Compound	System	Method	Remark	Thermodynamic threshold energy at 0 K [eV]
dissociative attachment (e + IrS → Ir + S⁻, gas phase)	-	r²SCAN-D4//ωB97X-D3(BJ)	not checked against measurements; includes a large, rough spin-orbit shift	2.49
gas-phase dissociative ionization e⁻ + FeCpCl(CO)2 → FeCpCl(CO)⁺ + CO + 2 e⁻	-	B2GP-PLYP-D3(BJ)//ωB97X-D3(BJ)	not checked against measurements; spin-contaminated	9.35
B(OH₂)⁺ formation from gas-phase BCl(OH₂) (e⁻ + BCl(OH₂) → B(OH₂)⁺ + Cl + 2e⁻)	-	ωB97M-V//ωB97X-D3(BJ)	not checked against measurements	11.31
gas-phase dissociative ionization e⁻ + GeMe3(NEtMe) → GeMe3 + NEtMe⁺ (rearranged) + 2 e⁻	-	PBE0-D3(BJ)//ωB97X-D3(BJ)	not checked against measurements	8.31
dissociative electron ionisation of an isolated CaO molecule into Ca⁺, neutral O and 2 outgoing electrons	-	CCSD(T)//ωB97X-D3(BJ)	not checked against measurements	10.05
the gas-phase dissociative ionization e⁻ + TiOI2 → TiOI + I⁺ + 2 e⁻	-	B2GP-PLYP-D3(BJ)//ωB97X-D3(BJ)	not checked against measurements; includes a large, rough spin-orbit shift	13.57
gas-phase dissociative ionization e⁻ + Fe(C4H6) → Fe⁺ + 1,3-C4H6 + 2 e⁻	ligand: butadiene	CCSD(T)//ωB97X-D3(BJ)	not checked against measurements; a ground state's spin is unsure	8.80
gas-phase reaction e + MoBr₂ → MoBr + Br⁺ + 2e	-	r²SCAN-D4//ωB97X-D3(BJ)	not checked against measurements	15.18
the gas-phase dissociative electron attachment e⁻ + CrOCl → CrCl⁻ + O	-	B2GP-PLYP-D3(BJ)//ωB97X-D3(BJ)	not checked against measurements; spin-contaminated; a ground state's spin is unsure	3.49
electron-impact dissociative attachment of GeH(NH₂)₃ gas forming Ge(NH₂)₃ and H⁻	-	B2GP-PLYP-D3(BJ)//ωB97X-D3(BJ)	not checked against measurements	2.87
gas-phase DEA reaction TaCl₄(OAc) + e⁻ → TaCl₃(OAc)⁻ + Cl	-	PBE0-D3(BJ)//ωB97X-D3(BJ)	not checked against measurements; a ground state's spin is unsure	2.38
reaction RuFCl(g) + e⁻ → RuCl⁺(g) + F⁻(g) + e⁻	-	PBE0-D3(BJ)//ωB97X-D3(BJ)	not checked against measurements	9.74
gas-phase dissociative electron attachment e⁻ + tBuSH → tBu + SH⁻	parent molecule: tert-butanethiol	PBE0-D3(BJ)//ωB97X-D3(BJ)	not checked against measurements	0.71
gas-phase ion-pair formation e⁻ + B(CH2tBu)Cl2 → BCl2⁻ + CH2tBu⁺ (rearranged) + e⁻	-	PBE0-D3(BJ)//ωB97X-D3(BJ)	not checked against measurements	9.50
gas-phase DEA channel GaH₃(thf) + e⁻ → H⁻ + GaH₂(thf)	thf: tetrahydrofuran	r²SCAN-D4//ωB97X-D3(BJ)	not checked against measurements	2.76
gas-phase dissociative electron attachment e⁻ + CoMe(CO)4 → Co(CO)4 + CH3⁻	-	PBE0-D3(BJ)//ωB97X-D3(BJ)	not checked against measurements; the double hybrid and the other functionals disagree	1.63
gas-phase ion-pair formation e⁻ + ZrCpBr2 → ZrBr2⁺ + Cp⁻ + e⁻	-	PBE0-D3(BJ)//ωB97X-D3(BJ)	not checked against measurements	10.12
gas-phase dissociative ionization e⁻ + InMe(OMe)2 → InMe(OMe)⁺ + OCH3 + 2 e⁻	-	r²SCAN-D4//ωB97X-D3(BJ)	not checked against measurements	9.47
gas-phase electron-impact dissociative ionization Mn(OAc)₂ + e⁻ → OAc⁺ (rearranged) + Mn(OAc) + 2e⁻	-	PBE0-D3(BJ)//ωB97X-D3(BJ)	not checked against measurements	12.48
gas-phase ion-pair formation e⁻ + SnMe2(NMe2) → SnMe2⁺ + NMe2⁻ + e⁻	-	r²SCAN-D4//ωB97X-D3(BJ)	not checked against measurements	8.73
gas-phase dissociative ionization e⁻ + TaCpCl4 → TaCpCl3⁺ + Cl + 2 e⁻	-	r²SCAN-D4//ωB97X-D3(BJ)	not checked against measurements	9.67
gas-phase dissociative ionization e⁻ + CdMe2 → CdMe + CH3⁺ + 2 e⁻	-	CCSD(T)//ωB97X-D3(BJ)	not checked against measurements	12.48
the gas-phase dissociative ionization e⁻ + NiCl2(NMe3) → NiCl(NMe3) + Cl⁺ + 2 e⁻	-	PBE0-D3(BJ)//ωB97X-D3(BJ)	not checked against measurements	16.46
electron-impact dissociative attachment of SiFClI₂ gas forming SiClI₂ and F⁻	-	r²SCAN-D4//ωB97X-D3(BJ)	not checked against measurements	2.84
the gas-phase dissociative ionization e⁻ + AsO2(OH) → AsO2⁺ + OH + 2 e⁻	-	PBE0-D3(BJ)//ωB97X-D3(BJ)	not checked against measurements	13.77
the gas-phase dissociative electron attachment e⁻ + FeCl3 → FeCl2⁻ + Cl	-	r²SCAN-D4//ωB97X-D3(BJ)	not checked against measurements	0.86
electron-impact dissociative attachment of SiClI gas forming SiI and Cl⁻	-	ωB97M-V//ωB97X-D3(BJ)	not checked against measurements	0.81
gas-phase dissociative ionization e⁻ + Mo(NtBu)Br2 → Mo(NtBu)Br + Br⁺ + 2 e⁻	-	r²SCAN-D4//ωB97X-D3(BJ)	not checked against measurements	15.51
dissociative electron ionisation of an isolated PbO molecule into Pb⁺, neutral O and 2 outgoing electrons	-	B2GP-PLYP-D3(BJ)//ωB97X-D3(BJ)	not checked against measurements	11.19
gas-phase dissociative electron attachment e⁻ + ReO3(OMe) → ReO2(OMe) + O⁻	-	B2GP-PLYP-D3(BJ)//ωB97X-D3(BJ)	not checked against measurements	4.69
gas-phase dissociative ionization e⁻ + BMe2(OSiMe3) → BMe(OSiMe3) + CH3⁺ + 2 e⁻	-	PBE0-D3(BJ)//ωB97X-D3(BJ)	not checked against measurements	14.18
electron-impact dissociative attachment of InCl₂(PH₃) gas forming InCl(PH₃) and Cl⁻	-	CCSD(T)//ωB97X-D3(BJ)	not checked against measurements	-1.49